Crystal & Space group & Case & Method & Remark & Result \\
\hline
PrTeCl & P4/nmm & (101) surface, ending in Te over Cl, from the bulk band edges & r²SCAN+rVV10 & 4f levels left out & electron affinity 5.1 eV \\
In6MoO12 & R-3 & interstitial H, in the growth that favours it most & r²SCAN with HSE06 band edges & further charges may be stable & defect formation energy of the +1 charge state for E$_{F}$ at the valence band edge -2.45 eV \\
monoclinic SrMg$_{2}$I$_{6}$ & C2/m & - & r²SCAN+rVV10 & - & shortest Mg–I bond length 2.91 Å; shortest Sr–I bond length 3.23 Å \\
monoclinic RbSb$_{2}$ (100) & C2/m & Rb-terminated, with Sb beneath & r²SCAN+rVV10 & - & mean of the two principal surface stresses (tension positive) 0.1 N/m \\
low-temperature Ru$_{2}$Ge$_{3}$ (100) & - & terminated by half a plane of Ge, with Ge and Ru beneath & DFT-r2SCAN & - & work function φ 4.7 eV \\
gurimite (Ba$_{3}$V$_{2}$O$_{8}$) & - & Pm substitutional on Ba, site 6c at 0 0 0.21 & r²SCAN with HSE06 band edges & 4f levels left out & (0/1+) level relative to the valence band maximum 4.49 eV; donor ionization energy (0/1+) 0.89 eV \\
scheelite-type SrZnF$_{4}$ (001) & - & terminated by 2 F, with SrZn beneath & DFT-r2SCAN & - & surface energy σ 0.5 J/m2 \\
hexagonal La$_{2}$O$_{3}$ & - & N substitutional on O adjacent to a Sr substitutional on La & PBE0 & N_O–Sr_La(+6) may not be converged; the host may rearrange around N_O–Sr_La(+4); N_O–Sr_La(+4) may not be converged & (4+/6+) level relative to the valence band maximum 0.86 eV \\
hexagonal MnBe$_{2}$ (0001) & P6$_{3}$/mmc & terminated by 3 Be, with Mn beneath and, on the other side, Mn-terminated, with Be beneath & DFT-r2SCAN & - & surface energy γ̄ (mean of top and bottom surfaces) 2.62 J/m2; directionally averaged mean tensile surface stress f 0.6 N/m \\
tetragonal MgSnP$_{2}$ (101) & I$\bar{4}$2d & terminated by half a plane of P, with Mg, P and Sn beneath, from the bulk band edges & DFT-r2SCAN & - & electron affinity 3.2 eV \\
orthorhombic Ba$_{2}$LaGeSe$_{5}$ (001) & Cmc2$_{1}$ & terminated by half a plane of Ba, with Se beneath & r²SCAN+rVV10 & - & surface energy γ̄ (mean of top and bottom surfaces) 0.72 J/m2; directionally averaged mean tensile surface stress f 0.0 N/m \\
orthorhombic HgZnSe$_{2}$ (110) & Pna2$_{1}$ & HgSe-terminated, with HgSe beneath, from the bulk band edges & r²SCAN+rVV10 & - & IP 5.6 eV \\
orthorhombic WMoNiB$_{2}$ (011) & Imm2 & terminated by half a plane of Ni, with MoB beneath & DFT-r2SCAN & - & work function φ 4.6 eV \\
γ-Ba$_{4}$Ta$_{2}$O$_{9}$ & P6$_{3}$/m & O monovacancy, site 6h at 0.47 0.05 0.25 & r²SCAN with HSE06 band edges & From another starting structure this defect rearranged the whole cell, so a lower form exists, its energies are upper limits, and its levels may be wrong & (1+/2+) level relative to the valence band maximum 3.18 eV; (1+/2+) level's depth below the conduction band minimum 2.41 eV; (0/1+) level relative to the valence band maximum 3.78 eV; donor ionization energy (0/1+) 1.81 eV; acceptor ionization energy (1−/0) 5.18 eV; (1−/0) level's depth below the conduction band minimum 0.41 eV \\
rhombohedral Zn$_{2}$SeS & R3m & S monovacancy & r²SCAN with HSE06 band edges & further charges may be stable & (0/2+) level relative to the valence band maximum 1.29 eV; (0/2+) level's depth below the conduction band minimum 1.33 eV; (2−/0) level relative to the valence band maximum 2.29 eV; (2−/0) level's depth below the conduction band minimum 0.33 eV \\
orthorhombic BaAu$_{2}$GeS$_{4}$ (010) & C222$_{1}$ & Ba-terminated, with 2 S beneath, from the bulk band edges & DFT-HSE06 & - & electron affinity 2.7 eV \\